monoclinic ordered IrGe0.5Si0.5 (P21, #4), ε_biax = -1.5% in the (001) plane by PET-MAD-S 1.6 (machine-learned potential) → energy relative to the unstrained cell 4.706 meV/atom, mean in-plane stress, positive in tension -3.651 GPa
hexagonal Sm2Co7B3 (P6/mmm, #191) by PBE → formation energy -0.3 eV/atom
WNi2Al (Fm-3m), at 8 GPa by PET-OMAD-S (machine-learned potential) → volume 12 Å³/atom
rhombohedral InBN2 (R3m, #160) by WC → volume 10 Å³/atom
CdZnI4, sheet by PBEsol+D3(BJ) → hole mass (harmonic mean over directions) 0.510 m_e, mean in-plane Young's modulus of the sheet 33.21 N/m
Ga4SbP3As2 (Cm), +2% biaxial strain in the (001) plane, other dimensions held by SevenNet-0 (machine-learned potential) (remark: doubtful: it relaxed to a cell whose proportions differ from the given one's by over 8%) → energy relative to the unstrained cell 7.182 meV/atom, mean in-plane stress, positive in tension 2.376 GPa
GeSSe, sheet, on the lattice of SnSSe by LDA → ionization energy 6.4 eV
rhombohedral K3Cu3As2 (R-3m, #166), +3% biaxial strain parallel to (0001), zero out-of-plane strain by PBE → calculated smallest direct gap 1.290 eV
PtCu5 (C2/m), -0.5% uniaxial strain along [001] by WC → volume 12 Å³/atom
Mo2Se3Te, sheet by PBE0@PBE → calculated band gap 2.4 eV
monoclinic CaAgMnF6 (C2/c, #15) by PBE+U → largest spin moment on one atom 3.850 μB
CaZn3O4 (Amm2), -1% biaxial strain in the (010) plane by PBEsol → energy relative to the unstrained cell 1.689 meV/atom, mean in-plane stress, positive in tension -1.864 GPa
rhombohedral LuGaAl2O6 (R3, #146) by HSE06 → calculated band gap 5.4 eV
cubic Sr2TiSnO6 (Fm-3m, #225), ε_biax = +1% in the (001) plane by PBEsol → calculated band gap 3.1 eV
tetragonal cobalt(II) fluoride (CoF2) (P42/mnm, #136) by PBEsol → bulk modulus 118 GPa; vs experimental value: bulk modulus 102 GPa
tetragonal TiGa8 (I4/mmm, #139) by AM05 → density of states within about 0.2 eV of the Fermi level 0.667 states/eV per atom
Si3P4 (Fd-3m) by r2SCAN (remark: doubtful) → density of states within about 0.4 eV of the Fermi level 0.263 states/eV per atom
triclinic AlGa3As2Sb2 (P1, #1), P1 configuration, 46% heteroatomic pairs by PET-OMat-S (machine-learned potential) → volume 27 Å³/atom
tetragonal SrCu2Sb2 (P4/nmm, #129), ε_biax = +0.5% in the (001) plane by PBEsol → volume 22 Å³/atom
hexagonal PtAg (P-6m2, #187), uniaxial strain ε = +1.5% along [0001] by PET-OMat-S (machine-learned potential) → energy relative to the unstrained cell 2.142 meV/atom, uniaxial stress, positive in tension 2.796 GPa
Ge2N2O (Cmc21), +0.8% biaxial strain in the (001) plane by PET-OMat-S (machine-learned potential) → energy relative to the unstrained cell 1.387 meV/atom, mean in-plane stress, positive in tension 2.039 GPa
alpha-AlF3 (R-3c), +0.75% shear strain between [1-100] and [11-20] by optB88-vdW → calculated band gap 7.8 eV; vs experimental value: unstrained AlF3 (R-3c): band gap 11.0 eV (approximate value)
rhombohedral boron nitride by rev-vdW-DF2 → formation energy -1.4 eV/atom; vs experimental value: formation enthalpy -247.6 kJ/mol (r-BN (rhombohedral), 298 K, derived from measured w-BN to r-BN transformation enthalpy, transformation enthalpy calorimetry)
tetragonal ordered ZnS0.5Se0.5 (P-4m2, #115), ε_biax = +2% in the (001) plane by Stillinger-Weber (force field) → energy relative to the unstrained cell 5.303 meV/atom, mean in-plane stress, positive in tension 1.960 GPa